Calculations on gaseous GaCl3(CO)⁺ (doublet, cation of: carbonyltrichlorogallium) with ωB97X-D3(BJ) yield a largest Cl-Ga-Cl angle of 133 degrees.